TiTaPt2Al4 in Pmm2, neutral Ta antisite on the Al site (site 2 of 4), 32-atom cell; HSE06; density of states within about 0.4 eV of the Fermi level 0.412 states/eV per atom
AuAg2 in I41/amd; r2SCAN; density of states within about 0.4 eV of the Fermi level 0.283 states/eV per atom
L12 Pt3In in Pm-3m, Y at the In position, 1 in 8; LDA (VWN); density of states within about 0.4 eV of the Fermi level 0.694 states/eV per atom
Ta5Fe in C2/m; WC; density of states within about 0.4 eV of the Fermi level 0.882 states/eV per atom; spin polarisation near the Fermi level 0.95 %; largest spin moment on one atom 0.497 μB
Sc4AsSb3 in Cmmm, Ge at the As position, 1 in 4; HSE12; density of states within about 0.4 eV of the Fermi level 0.111 states/eV per atom
Hf2MnCo3 in R-3m, Ru at the Co position, 1 in 12; r2SCAN; density of states within about 0.4 eV of the Fermi level 0.785 states/eV per atom; spin polarisation near the Fermi level -28.04 %; largest spin moment on one atom 2.899 μB
CoAg3Al3 in R3m; r2SCAN; density of states within about 0.4 eV of the Fermi level 0.354 states/eV per atom; spin polarisation near the Fermi level -14.78 %; largest spin moment on one atom 1.759 μB
rock salt ZrN in Fm-3m, Ta at the Zr position, 1 in 27; rev-vdW-DF2; density of states within about 0.4 eV of the Fermi level 0.322 states/eV per atom
SrCo3B2 in P6/mmm, neutral B-site vacancy, 36-atom cell; r²SCAN+rVV10; density of states within about 0.4 eV of the Fermi level 0.481 states/eV per atom
Chevrel phase CaMo6S8, Cl at the S position (next to 1 Ca and 3 Mo), 1 in 16; GFN1-xTB (tight binding); density of states within about 0.4 eV of the Fermi level 0.631 states/eV per atom
CdHg2Mg2S4Se in Imm2; r²SCAN+D3(BJ); density of states within about 0.4 eV of the Fermi level 0.193 states/eV per atom
Mg6GaSn in P4/mmm, As at the Sn position, 1 in 8; HSE06; density of states within about 0.4 eV of the Fermi level 0.303 states/eV per atom
Pd3AuP8 in R-3; HSEsol+SOC; density of states within about 0.4 eV of the Fermi level 0.297 states/eV per atom
La8SiGe7 in Cm; HSE03; density of states within about 0.4 eV of the Fermi level 0.658 states/eV per atom; energy of mixing from LaGe and LaSi in the Cmcm structure 2.188 meV/atom
SrMg2Rh in R3m; LDA; density of states within about 0.4 eV of the Fermi level 0.502 states/eV per atom
Zr4PtGa in I422, Ta at the Zr position, 1 in 16; PBEsol; density of states within about 0.4 eV of the Fermi level 1.042 states/eV per atom